DFT results

Q: What does G₀W₀@HSE06 give for AgInF4 (R-3m, No. 166)?
A: The lowest direct HSE06+G0W0 bandgap is 4.95 eV and the Eg^dir − Eg (HSE06+G0W0) is 0.00 eV.

Task: estimate the r2SCAN+rVV10 result for Be3P4 (C2221).
Answer: net magnetic moment μ 0.00 μB per atom

Q: What does r2SCAN give for a (201) slab of Cs4TeS (P4/mmm, No. 123)?
A: The surface energy is 0.16 J/m².

Q: What does an optimally tuned hybrid (PBE-based) give for MgTe (I-43m, No. 217)?
A: The tuned short-range Hartree–Fock exchange fraction is 46.3 % and the mean-square spread of the Wannier orbital chosen for optimal tuning is 2.80 Å².